First-principles data

## TiGeO4 (Cmmm)
DD-PBE0 results
computed smallest direct gap: 2.800 eV

## ordered Sn₀.₃₇₅Si₀.₁₂₅Ge₀.₅ (Cm, monoclinic)
PET-OMAD-S (machine-learned potential) results
lowest optical phonon at the zone centre (negative if imaginary): 28.54 cm⁻¹

## GaTaO₄ (C2/m, monoclinic)
SevenNet-l3i5+D3(BJ) (machine-learned potential) results
shear modulus (Hill average): 59.90 GPa
Young's modulus (Hill average): 161.4 GPa
highest zone-centre vibration of the computed cell: 911.4 cm⁻¹
Poisson's ratio (Hill average): 0.347
longitudinal speed of sound in a polycrystal: 6.108 km/s
transverse speed of sound in a polycrystal: 2.956 km/s

## Hf₂CSe MAX phase
SevenNet-0 (machine-learned potential) results
volume: 16.0 Å³ per atom

## K₄HClBr₂ (P2/m, monoclinic)
r2SCAN meta-GGA results
remark: doubtful
mean electron effective mass: 0.82 electron masses

## MgTi2Cr (P4/mmm)
LDA (VWN)+SOC results
density of states within about 0.2 eV of the Fermi level: 1.094 states/eV per atom
mean Fermi velocity: 1.947 10⁵ m/s

## CdPb₃Se₂STe (Cm, monoclinic)
DFT-LDA results
remark: doubtful: it includes the strain energy of another functional's geometry
formation energy: -0.35 eV per atom

## Ta₂PtPd (Cmmm, orthorhombic), +1.5% biaxial strain in the (001) plane, other dimensions held
optB88-vdW results
lowest optical phonon at the zone centre (negative if imaginary): 56.52 cm⁻¹

## Hf₂ZrIr₆Pt₃ (C2/m, monoclinic)
SevenNet-0 (machine-learned potential) results
volume: 15.9 Å³ per atom

## Mg3BeN2O (P4/mmm)
DFT (PBEsol) results
formation energy: -1.38 eV per atom

## ordered Cd₀.₆Hg₀.₄S₀.₈Te₀.₂ (Imm2, orthorhombic)
r²SCAN50 results
computed band gap: 2.92 eV

## CrAlS₃ (Cmc2₁, orthorhombic), on the lattice of CrAlSe3
rVV10 results
lowest optical phonon at the zone centre (negative if imaginary): 69.20 cm⁻¹

## HfMoTi₂N₄ (Pmmm, orthorhombic), on the lattice of HfZrTi2N4
r²SCAN+D3(BJ)-ATM results
density of states within about 0.2 eV of the Fermi level: 0.444 states/eV per atom

## MnInNO (Pmc2₁, orthorhombic)
DFT (PBEsol) results
remark: not the ground state
net magnetic moment: 1.20 μB per atom

## In5Sn (C2/m)
DFT (PBEsol) results
resistivity at 300 K: 14.4 μΩ cm

## CaCd₇O₈ (P3m1, trigonal)
r2SCAN meta-GGA results
remark: without LO-TO splitting
highest zone-center phonon frequency: 478 cm⁻¹

## CaZrGa (P4/nmm, tetragonal)
PET-MAD-S 1.6 (machine-learned potential) results
elastic constant C44: 31.53 GPa
Poisson's ratio (Hill average): 0.288
longitudinal speed of sound in a polycrystal: 4.466 km/s
transverse speed of sound in a polycrystal: 2.439 km/s
elastic Debye temperature: 274.4 K

## Ga₃PNSb (Cm, monoclinic)
mBEEF results
remark: doubtful: it includes the strain energy of another functional's geometry
formation energy: -0.06 eV per atom

## Ag₃VSSe₃ (R3m, rhombohedral)
DFT (PBEsol) results
lowest optical phonon at the zone centre (negative if imaginary): 38.98 cm⁻¹

## ZnCAs₂ (R-3m, rhombohedral)
LAK results
computed band gap: 0.00 eV

## Ta₂MoLi (P4/mmm, tetragonal)
PET-MAD-S 1.6 (machine-learned potential) results
formation energy: 0.22 eV per atom

## Cu2Zn4AlSi (P-6m2)
SevenNet-l3i5 (machine-learned potential) results
remark: without LO-TO splitting
highest zone-center phonon frequency: 321 cm⁻¹

## ordered MgCd₁.₅Zn₀.₅Sc (P-4m2, tetragonal)
HSE12s results
computed band gap: 0.00 eV

## CaLa₂VO₆ (R-3, rhombohedral)
MACE-MPA-0 (machine-learned potential) results
lowest optical phonon at the zone centre (negative if imaginary): 41.20 cm⁻¹